Calculated properties

A Ga atom (bonded to 4 O; to 5 O without the defect; 2.18 Å from the defect) at an O vacancy with two H 4.2 and 7.2 Å away (charge +2; as one H on metal and a hydroxyl; the missing O was bonded to 3 Ga; the metals nearest to the vacant site are Ga at 1.9 Å, Ga at 2.2 Å, Ga at 2.3 Å, Ga at 3.0 Å and Ga at 3.0 Å) in amorphous In-Ga mixed oxide with a molar In-to-Ga ratio of 1:5 was studied in HSE06 on r²SCAN geometries (remark: such values missed their lab check; a learned potential made the glass), where its quadrupole coupling C_Q of ⁷¹Ga equals -14.2 MHz. Within LAK ΔSCF on r²SCAN geometries, an In atom (neighbours O at 2.13, 2.16, 2.19, 2.25 and 2.27 Å; H at 1.92 Å; nearest metal Zn at 3.20 Å; 1.92 Å from the defect) at an O vacancy holding two H (charge +2; as one H on metal and a hydroxyl; the missing O was bonded to 3 In and 1 Zn; nearest metals In at 2.1 Å, In at 2.1 Å, Zn at 2.5 Å, In at 2.6 Å and Zn at 3.2 Å) in amorphous InGaZnO_x (In/Ga/Zn molar ratio 2/1/3) (remark: not checked against measurements; a learned potential made the glass; without the cell's charged background, about 0.2 eV higher per unit of positive charge) is found to have a core-level In 3d binding-energy shift (relative to its element's mean in the defect-free film) of 0.36 eV. Within DD-r²SCAN, an Y substitutional on Hf next to a Sc substitutional on Hf in monoclinic HfO₂ (P2₁/c, no. 14) (minimum-energy configuration at every charge state) (remark: the pair may not be bound; not checked against measurements) is found to have a relaxation volume (charge -2, Fermi level at the valence band top) of 9.7 Å³, a relaxation volume (charge -2, Fermi level at the conduction band bottom) of 7.2 Å³, a slope of the formation energy with tensile biaxial strain in the (001) plane (charge -2, Fermi level at the valence band top) of -201 meV/% and a slope of the formation energy with tensile strain under uniaxial stress along [100] (charge -2, Fermi level at the valence band top) of -138 meV/%. one Ga atom on a free-standing 1H-WSe₂ sheet with an O impurity on one Se site of the upper surface was studied in HSE06+rVV10 on r²SCAN+rVV10 geometries (remark: the same calculation in r2SCAN+rVV10 missed its lab check), where its binding energy (at its deepest site, against the free atom, positive if bound) equals 1.41 eV, its energy relative to the free atom (at the transition state for passing through) equals 2.38 eV, its energy relative to an adatom on the pristine sheet (at its deepest site) equals -0.48 eV and its energy relative to an adatom on the pristine sheet (at the transition state for passing through) equals 3.31 eV. The band of the O-H stretch of hydrogen-bonded OH bonded to Si (one mode per cell) at the reacting site after the step O-SiMe3* + InMe3 → O-InMe2* + SiMe4 (earlier: SiMe3(NMe2) binds at O-H and loses NMe2 as HNMe2) on hydroxylated α-cristobalite SiO₂(101) (single silanols, 4.9 OH/nm²) (in-plane cell area of 1.6 nm²) was studied in rev-vdW-DF2 (remark: not checked against measurements; the product may have lower forms), where its infrared intensity (per cell, field normal to the surface) equals 6.3 km/mol. Within ωB97X-D3(BJ), the protolytic elimination of C₂H₆ from Al(C₂H₅)₂F + HF to form Al(C₂H₅)F₂ in the gas phase is found to have a Al-F distance (new bond in the first product) of 1.65 Å, a Al-F Mayer bond order (new bond in the first product) of 1.10, a Hirshfeld charge on the Al in the first product of 0.72 e, a H-C distance (new bond in the second product) of 1.10 Å and a H-C Mayer bond order (new bond in the second product) of 0.98. Within r²SCAN+rVV10, a single Re adatom on bare cubic TaN(100), distorted (unreacted with the surface) (remark: this method missed its lab check; rests on an intact structure that is metastable against reacting with the surface; the slab's magnetism may be an artefact; a soft, vacancy-free slab, unlike the real crystal) is found to have a binding energy against the free atom (positive if bound) of 4.25 eV. Within r²SCAN+rVV10, a surface Zr atom (bonded to 6 O, and to N of the adsorbate; 1.3 Å below the adsorbate-free surface's top heavy atom) beside the adsorbed product of the step O-H* + O-Hf(NMe2)3* → (O)2Hf(NMe2)2* + HNMe2 (earlier: Hf(NMe2)4 binds at O-H and loses NMe2 as HNMe2) on hydroxylated monoclinic ZrO2(-111), with 4.5 bridging OH per nm² (coverage 0.75 per nm²) (remark: the product may have lower forms) is found to have a shortest bond length Zr-O of 2.10 Å, a longest bond length Zr-O of 2.21 Å and a bond length Zr-N (to the adsorbate) of 2.40 Å. SiGe (F-43m) with Mn replacing 3.12% of the Ge atoms (7.3×10²⁰ cm⁻³) (atomically ordered alloy, neutral dopants on a regular lattice, r2SCAN cell of the dopant-free crystal, SOC off) was studied in TASK on r²SCAN geometries (remark: not checked against measurements; its carriers are neither clearly free nor bound), where its magnetic moment per dopant equals 3 μB, its magnetic moment on Mn equals 3.77 μB and its magnetic moment on Mn's neighbors equals -0.42 μB. B diffusion from a deeper to a shallower site at Si/Ti-terminated TiSi(210) (axes b < c < a, 1.0 B atoms/nm², from its most stable site 2.15 to 4.3 Å deep to that up to 2.15 Å deep) was studied in RPBE + harmonic transition-state theory on rescaled rev-vdW-DF2 geometries and vibrations (remark: not checked against measurements), where its log10 of the rate constant in s⁻¹ (200 °C) equals -6.2, its log10 of the rate constant in s⁻¹ (300 °C) equals -2.8 and its log10 of the rate constant in s⁻¹ (400 °C) equals -0.5. Hhfac adsorbed on Al/Cu-terminated η2-CuAl(001) (axes b < c < a) (Hhfac: hexafluoroacetylacetone (enol)) was studied in detailed balance with unit sticking on rev-vdW-DF2 (remark: this method missed its lab check on binding energies), where its log10 of the desorption rate constant in s⁻¹ (200 °C) equals -11.9, its log10 of the desorption rate constant in s⁻¹ (300 °C) equals -6.5 and its log10 of the desorption rate constant in s⁻¹ (400 °C) equals -2.8. the reaction of HCl with Al(OH)₂(NH₂)(H₂O) in water to give NH₃ and AlCl(OH)₂(H₂O) (1 M undissociated species in pure water, implicit solvent only) was studied in DLPNO-CCSD(T)/CBS//B3LYP-D4 plus ωB97M-V/SMD solvation (remark: checked against only a few measurements), where its Gibbs energy of reaction at 25 °C equals -12.3 kJ/mol. Within r²SCAN ΔSCF on r²SCAN+rVV10 geometries, an O atom (in O4Ru; bonded to Ru, and to Ga of the surface) of reacted RuO4 (split into O3Ru (on Ga and N) and O (on Ga)) on bare GaN (10-10) substrate (coverage 1.01 × 10¹⁴ cm⁻²) (remark: not checked against measurements; other products may be lower; less sure, as electrons probably drifted into a level that the hole pulls down) is found to have a core-level O 1s binding-energy shift (relative to O bonded to Ru in gaseous RuO4) of -4.06 eV and a final-state (screening) part of the O 1s shift (relative to O bonded to Ru in gaseous RuO4) of -2.59 eV. Within r2SCAN, vacancy-mediated Hf diffusion in cubic titanium carbide (TiC) (Fm-3m, no. 225) (on the Ti sublattice, in a pair with one Ti vacancy) (remark: not checked against measurements; a lower path may be missing; activation energies built on it missed their lab check) is found to have a migration barrier (in all three dimensions) of 5.91 eV and a top of the highest hop in which the guest moves (above the lowest guest-vacancy pair) of 5.91 eV. Within RPBE on r²SCAN geometries, Mg on Rh's site in RhAl (Pm-3m) (rich limits set by the pure elements or spontaneous vacancies, ignoring other compounds) (remark: not checked against measurements) is found to have a solution energy (Rh-rich, Mg from bulk Mg) of 2.50 eV and a solution energy (Al-rich, Mg from bulk Mg) of 0.91 eV. Within PBEsol ΔSCF on r²SCAN+rVV10 geometries, a surface O atom (bonded to H and Ga, and to Si of the adsorbate; donating an H bond to O; 0.2 Å above the adsorbate-free surface's top heavy atom) beside the adsorbed product of the step O-H* + Si2Cl6 → O-Si(SiCl3)Cl2* + HCl (SiCl3 = trichlorosilyl) on (010) β-Ga₂O₃ hydroxylated to 5.8 bridging and 5.8 terminal OH/nm² (coverage 0.73 × 10¹⁴ cm⁻²) (remark: its lab check passed, but had no case like this; the product may have lower forms) is found to have a core-level O 1s binding energy (from the vacuum level of the adsorbate-free surface, calibrated to one measured line) of 537.16 eV and a core-level O 1s binding-energy shift (relative to the substrate's own line) of 1.39 eV. Within rev-vdW-DF2, CH₃CH₂I* → C₂H₅* + I* on Ru(0001) with 1.9 chd per nm² (1.59 nm² cell, chd: 1,3-cyclohexadiene) (remark: this method missed its lab check on clean surfaces' barriers; the clean surface's cell may differ in width; further bonds break past the saddle) is found to have an energy of the transition state less that on the clean surface, both relative to the gas of 0.23 eV. Ir on Si's site in 4H-SiC (P63mc) (4H polytype, charge -1, spin 1, on the hexagonal site of Si, about Cs symmetry) was studied in r²SCAN on HSE06 geometries (remark: the ground state is unsure), where its net spin on all the C atoms equals 0.79 electrons, its net spin on all the Ir atoms equals 0.79 electrons and its net spin on all the Si atoms equals 0.42 electrons. the aqueous cleavage of the Ge-O bond of Ge(OH)F2-OSiH3 (a cluster model of SiGe's oxide) by F⁻ (3 further explicit waters, etchant at 1 mol/L, an alternative to the lowest path found, associative path) was studied in LC-ωPBE-D3(BJ)/SMD//B3LYP-D4 (remark: this method missed its lab check), where its Gibbs energy barrier at 25 °C (largest rise from the reactants or any minimum reached first) equals 34.9 kJ/mol. Within ωB97X-D3(BJ), gaseous Ga(OH)(Me-amd)2 (name: bis(N,N'-dimethylacetamidinato)(hydroxo)gallium) is found to have a Hirshfeld charge on the Ga atom of 0.52 e, a Hirshfeld charge on the hydroxo ligand of -0.30 e, a least positive Hirshfeld charge on one N,N'-dimethylacetamidinato ligand of -0.12 e and a most positive Hirshfeld charge on one N,N'-dimethylacetamidinato ligand of -0.10 e. Within transition-state theory on r²SCAN+rVV10, a single Co adatom on Mo(110) with Ga in a quarter of its top layer (remark: not checked against measurements; the added element's arrangement is assumed) is found to have a rate per path of hopping in the easiest direction (25 °C) of 120 s⁻¹, a rate per path of hopping in the easiest direction (100 °C) of 13000 s⁻¹, a rate per path of hopping in the easiest direction (250 °C) of 2.8e+06 s⁻¹ and a rate per path of hopping in the easiest direction (400 °C) of 5.4e+07 s⁻¹. Within r²SCAN+rVV10, F2 adsorbed on bare Al(111) (coverage 0.91 per nm², reacted: split into 2 × F (on Al), 1 F-F bond opened) (remark: some Bader basins are ill defined) is found to have a net Bader charge on the adsorbate's original atoms of -1.82 e. Within HSE06 on r²SCAN geometries, an H atom (neighbours Ga at 1.60 Å (which has 3 O), Zn at 1.66 Å (3 O); nearest O at 2.47 and 2.75 Å; H at 2.23 Å) at an O vacancy holding two H (charge 0; as two H on metals; the missing O was bonded to 2 Ga and 1 Zn; nearest metals Zn at 1.7 Å, Ga at 1.9 Å, Ga at 2.1 Å, Ga at 3.1 Å and Zn at 3.3 Å) in amorphous InGaZnO_x (In/Ga/Zn molar ratio 1/2/1) (remark: such values missed their lab check, which had only other elements; a learned potential made the glass) is found to have a quadrupole coupling C_Q of ²H of 0.102 MHz and a field-gradient asymmetry η of 0.18. Within HSE06, an interstitial Fe atom in rhombohedral Bi₂Te₃ (R-3m, no. 166) (μ_i = μ_i(pure element) for every species) (remark: a lower state may be missing; a hybrid suits this metal reservoir poorly; not checked against measurements) is found to have a formation energy with Fermi level in mid gap of 0.26 eV, a most stable charge with Fermi level in mid gap of 2 e, a formation energy with Fermi level at valence band top (charge +2) of -0.61 eV and a formation energy with Fermi level at valence band top (charge +1) of 0.23 eV. Within HSE06 ΔSCF on r²SCAN+rVV10 geometries, a C atom (in C5HF6O2; bonded to H and 2 C) of reacted hexafluoroacetylacetone (enol) (split into C5HF6O2 (on Zn) and H (on O)) on bare wurtzite ZnO(10-10) (coverage 0.75 per nm²) (remark: not checked against measurements; other products may be lower) is found to have a core-level C 1s binding-energy shift (relative to C bonded to H and 2 C in gaseous Hhfac) of -1.86 eV. the Ru/o-Hf₀.₅Zr₀.₅O₂/Ru stack in short circuit ((111)-oriented Pca2_1 film, (0001)-oriented metal) (6 cation planes thick, ordered alloy, hcp Ru strained to fit the film, abrupt single-domain model, polarization counted from cubic fluorite, with Sc in place of all the outermost cations and 1/2 O removed for each outermost cation at its top interface, polarized away from the top interface) was studied in PBEsol on r²SCAN+rVV10 geometries (remark: not checked against measurements), where its shift of the top interface's electron barrier from the stoichiometric interface's equals 0.34 eV. Within rev-vdW-DF2, an ordered monolayer of the thiol C12H26S (R-SH → RS* + H*, R = dodecyl, H* on a surface anion) on uncoated RuO₂(110) substrate (3.4 × 10¹⁴ molecules/cm², 2 per cell) (remark: this kind of calculation missed its lab check; r2SCAN+rVV10's magnetism here may be an artefact; without spin, though the layer may be magnetic) is found to have a monolayer thickness (from the uncoated surface's top atom to the molecules', not counting H) of 10.5 Å. Within PBEsol on HSE06 geometries, an Y substitutional on Zr next to a C substitutional on O in hafnium zirconium oxide (HfZrO₄) (Pc, no. 7) (polar orthorhombic, layer-by-layer Hf/Zr ordering on (001), defect charge +2, total spin 1/2, O site (nearest neighbors: 2 Hf + 2 Zr, avg. 2.19 Å), defect point group ≈ C1) is found to have a net spin on all the C atoms of 0.51 electrons, a net spin on all the Hf atoms of 0.10 electrons, a net spin on all the O atoms of 0.30 electrons, a net spin on all the Y atoms of 0.00 electrons and a net spin on all the Zr atoms of 0.10 electrons. A N substitutional on O next to a La substitutional on Zr in zircon-type ZrSiO₄ (defect charge +1, electron spin 1/2, point symmetry ~C1) was studied in PBEsol on HSE06 geometries (remark: a lower, rearranged state exists), where its net spin on all the La atoms equals 0.02 electrons, its net spin on all the N atoms equals 0.57 electrons, its net spin on all the O atoms equals 0.38 electrons, its net spin on all the Si atoms equals 0.01 electrons and its net spin on all the Zr atoms equals 0.01 electrons. Within LAK on r²SCAN geometries, a Ga atom (bonded to 5 O at 1.89 to 2.00 Å) in amorphous In-Ga mixed oxide with a molar In-to-Ga ratio of 2:1 (undefected host, quenched structure no. 3) (remark: such values missed their lab check; a learned potential made the glass) is found to have a quadrupole coupling C_Q of ⁷¹Ga of 15.2 MHz. Within r²SCAN with HSE06 band edges, an interstitial C atom in cubic gallium aluminum arsenide (Ga₇AlAs₈) (F-43m, no. 216) (ordered phase of the alloy) (remark: a lower state may be missing) is found to have a zero phonon line (hole capture at charge -1) of 0.98 eV, a relaxation energy (hole capture at charge -1) of 0.34 eV, a mean phonon energy (hole capture at charge -1) of 33 meV, a lower bound on the Huang Rhys factor (hole capture at charge -1) of 10.1, a classical barrier to nonradiative capture (hole capture at charge -1) of 0.31 eV and an emission width at 300 K (hole capture at charge -1) of 0.33 eV. Within DLPNO-CCSD(T)/CBS//B3LYP-D4 plus ωB97M-V/SMD solvation with no outer waters, the ligand substitution [Co(H₂O)₆]³⁺ + C₅H₇O₂⁻ → [Co(C₅H₇O₂)(H₂O)₄]²⁺ + 2 H₂O in water (ligand, in any protonation state: acetylacetonate) (remark: the same calculation in ωB97M-V/SMD missed its lab check; the method's mean absolute error on like measurements is 9.5 log units) is found to have a log10 of the binding constant at 25 °C of 33.7.